Computed values

bixbyite yttrium sesquioxide, (Ge_Y–V_O) defect complex, charge-state-specific ground-state geometry | r2SCAN (remark: not checked against measurements) | relaxation volume at charge +1, Fermi level at the top of the valence band -6.3 Å3 | trace of the relaxation volume tensor for q = +1, EF at the CBM -1.9 Å3 | minimum dE_f/dε over defect orientations for biaxial tensile strain in the (001) plane, q = +1, EF at the VBM 13 meV/% | (dE_f/dε_∥)_max over orientations, (001) biaxial strain, tension positive, q = +1, EF = E_VBM 82 meV/% | strain sensitivity of the defect formation energy under [110] uniaxial tensile stress, signed minimum over orientations (q = +1, Fermi level at VBM) -15 meV/% | max. dE_f/dε over orientations (uniaxial stress ∥ [110], tensile ε > 0, q = +1, EF = E_VBM) 55 meV/%
a bilayer of α-In2Se3-type Ga2Te3 (fourfold side up) on α-In2Se3-type Ga2Te3 (fourfold side down) in AbBcA CaBbC stacking, sites lettered from the bottom, anions in capitals | optB86b-vdW (remark: not checked against measurements; rough, as the gap is nearly or fully closed; a layer's own planes slip at some shifts, so it may keep its form only by symmetry) | wavenumber of the rigid-layer shear mode 12.3 1/cm | rigid-layer compressional mode frequency 21.7 1/cm
gaseous Hf(OMe)2, name: dimethoxohafnium | binary-encounter-Bethe (BEB) theory on G0W0 levels//ωB97X-D3(BJ) (remark: not checked against measurements) | maximum total electron ionization cross section σ_max 15.5 Å² | peak position of the electron-impact ionization cross section 70 eV
β-Si3N4(0001) with 6.0 Si-H and 6.0 NH per nm², etch step (*N)2(*NH)SiH + HF(g) + HF(g) → (*N)2(*NH)SiF + HF(g) + H2(g) (HF replacing H, with a second HF as the proton's relay), 1.50 nm² cell | r2SCAN+rVV10 (remark: this method missed its lab check on barriers) | barrier height ΔE‡ above the adsorbed pre-reaction complex 1.61 eV | TS energy relative to isolated reactants 0.56 eV | reverse barrier height measured from the adsorbed product state 2.64 eV
the reaction CH* → C* + H* on Co/Si-terminated CoSi(100) precovered with 15.4 Si per nm², 1.17 nm² cell | rev-vdW-DF2 (remark: this method missed its lab check on clean surfaces' barriers; the surface itself rearranges; the layer rearranges into a higher form than its reference, and a lower one may exist) | reverse activation energy relative to the separately adsorbed products 1.46 eV
product complex of the gas-phase abstraction Ir(Me-amd)(CO)2 + O → Ir(CH3NC(CH2)NCH3)(CO)2 + OH, triplet; Me-amd: N,N'-dimethylacetamidinate | PW6B95-D3(BJ)//ωB97X-D3(BJ) (remark: not checked against measurements) | H − H(separated reactants) at 298 K -133.3 kJ mol⁻¹
amorphous InGaZnO4 with a low mass density of 5.53 g cm⁻³, O atom (of a hydroxyl; neighbours Zn at 2.05 Å (which has 4 O), In at 2.16 Å (6 O), In at 2.57 Å (6 O); H at 0.968 Å; 0.97 Å from the defect) at interstitial H (charge +1; as a hydroxyl; nearest metals Zn at 2.4 Å, In at 2.6 Å, In at 2.7 Å, Ga at 2.9 Å and In at 3.4 Å), smeared by 1 eV, energy axis anchored to the peak position measured for ZnO | r2SCAN with half a core hole (remark: such values missed their lab check; a learned potential made the glass; includes a lasting rearrangement of the glass) | onset energy of the oxygen K-edge NEXAFS spectrum at the 0.25 Mb level 533.15 eV | E_centroid (O K-edge XAS, 528–548 eV) 539.95 eV | position of the 1st of 3 absorption peaks at the O K edge 536.0 eV | E_peak (O K-edge XAS, 2nd of 3 peaks) 538.3 eV | O K-edge XAS peak energy E_peak (3rd of 3) 540.5 eV
atomic I on Me-amd/Ru(0001) (3.1 Me-amd per nm²), 1.59 nm² cell, Me-amd: N,N'-dimethylacetamidinate | optB88-vdW//rev-vdW-DF2 (remark: the same calculation in rev-vdW-DF2 missed its lab check on clean surfaces) | chemisorption or physisorption energy (negative if bound) -3.12 eV
a-GaZnO (Ga:Zn = 1:2), O atom (bonded to 4 Zn; 3.17 Å from the defect) at interstitial H (charge -1; as a hydroxyl; nearest metals Zn at 2.5 Å, Ga at 2.5 Å, Zn at 2.6 Å, Zn at 2.7 Å and Zn at 3.0 Å) | r2SCAN (remark: such values missed their lab check; a learned potential made the glass; metals trap two of the electrons, and in HSE06 such forms are almost never as stable as charge +1; includes a lasting rearrangement of the glass) | C_Q(¹⁷O) 1.91 MHz | asymmetry ηQ of the quadrupole coupling tensor 0.39
a-GaZnO (Ga:Zn = 1:1), Zn atom (bonded to 4 O; 3.76 Å from the defect) at interstitial H (charge -1; as H on metal; nearest metals Zn at 1.6 Å, Zn at 2.0 Å, Zn at 3.2 Å, Ga at 3.2 Å and Zn at 3.5 Å) | HSE06 on r2SCAN geometries (remark: such values missed their lab check; a learned potential made the glass; usually not the lowest form at this charge) | ⁶⁷Zn quadrupole coupling constant (C_Q) 21.0 MHz
alpha-cristobalite SiO2 (101) surface, single silanol coverage 4.9 /nm², reaction O-Sc(C5H5)2* + O3 → O-Sc(C5H5)(C5H5O3)* (oxidant's insertion; following O-H* + ScCp3 → O-Sc(C5H5)2* + CpH; the grafted Sc is bonded to one O and one OH of the surface), slab model with a 1.63 nm² lateral cell | rev-vdW-DF2//r2SCAN+rVV10 (remark: not checked against measurements; one determinant describes ozone poorly) | ΔE‡ (from the adsorbed state) 0.23 eV | ETS relative to separated reactants -0.43 eV | reverse activation energy 0.61 eV
a-HfO2 with 6.7 surface OH sites per nm², band of the bend of OH bonded to two Hf (the highest in wavenumber of 5 such; one mode per cell) at the reacting site before the step O-H* + MoO2Cl2 → O-MoO2Cl* + HCl, computational cell 1.2 nm² in area | PBEsol (remark: such values missed their lab check in r2SCAN+rVV10; one small patch, and a learned potential made the glass) | harmonic frequency 941 1/cm
chlorotrimethylsilane on the clean Nb(110) surface, adsorbed without dissociation, 0.81/nm² | vdW-DF2 (remark: the same calculation in r2SCAN+rVV10 missed its lab check; at best metastable, as a reacted form is lower in r2SCAN+rVV10) | E_slab+ads − E_slab − E_ads,free -0.43 eV
Mn-doped β-Ga2O3 (C2/m, 8.33% of Ga sites substituted, 3.2×10²¹ cm⁻³), r2SCAN cell dimensions of the dopant-free crystal, periodic neutral dopants on 6-coordinate sites with O ligands, local point group m, spin-orbit effects excluded | r2SCAN (remark: not checked against measurements; another form is close in energy, and other methods may prefer it) | net magnetisation per impurity atom 4 μ_B | local magnetic moment of Mn 3.70 μ_B | local magnetic moment on the neighbors of Mn 0.11 μ_B
GaMe3 adsorbed on Ge(100)-(2×1), with one SH and one H on each dimer, and every SH on the same side of the row, coverage 0.78 per nm², intact | HSE06-D3//r2SCAN+rVV10 (remark: not checked against measurements; at best metastable, as a reacted form is lower in r2SCAN+rVV10) | E_slab+ads − E_slab − E_ads,free -0.69 eV
CuAl2 [I4/mcm], randomly placed P atoms on Al sites, 11.9 per 100 lattice sites, or 18% of the Al sites | LDA on PBEsol geometries (remark: many defects may have changed form on relaxing; not fully relaxed) | DOS at EF 0.29 states/(eV atom)